First-principles data

1. Ge(OH)6²⁻ ion in water solution, octahedral, singlet: ωB97M-V/SMD//B3LYP-D4 with no outer waters intrinsic atomic orbital partial charge on germanium 1.64 e, average intrinsic atomic orbital (IAO) charge per OH ligand -0.61 e, q_IAO(most positive H) 0.369 e
2. [Ge(H2PO4)2(OH)2(H2O)] dissolved in water, trigonal bipyramidal, singlet, ligand bound by 2 phosphoryl O, protonated at phosphoryl O ×4; ligand, in any protonation state: phosphate: ωB97M-V/SMD//B3LYP-D4 with no outer waters intrinsic atomic orbital partial charge on germanium 1.76 e, avg. IAO charge on a bound H2PO4 ligand -0.56 e, average intrinsic atomic orbital (IAO) charge per OH ligand -0.43 e, q_IAO(H2O ligand) 0.23 e, q_IAO(most positive H) 0.452 e
3. GeCl4(OH)2²⁻ ion in water solution, octahedral, singlet: ωB97M-V/SMD//B3LYP-D4 with no outer waters intrinsic atomic orbital partial charge on germanium 1.24 e, mean IAO partial charge on the Cl ligands -0.56 e, average intrinsic atomic orbital (IAO) charge per OH ligand -0.51 e, q_IAO(most positive H) 0.382 e